Simulation summary

## the intermediate in the aqueous cleavage of the Ga-As bond of Ga(OH)2(H2O)-AsH2 (a cluster model of GaAs) by water, 1 further explicit water, in pure water, hydrolysis; at this point: with the bond whole and no new group other than water on the metal
B3LYP-D4/C-PCM results
Ga–As distance to the leaving group: 2.510 Å

## second transition state in the aqueous oxidation of the Ga-As bond of Ga(OH)2(H2O)-AsH2 (a cluster model of GaAs) by H2O2, 4 further explicit waters, etchant at 1 mol/L, multistep oxidation; at this point: 2 H transfers
B3LYP-D4/C-PCM results
Ga–As distance to the leaving group: 2.481 Å
imaginary-mode frequency νi (magnitude): 672 cm⁻¹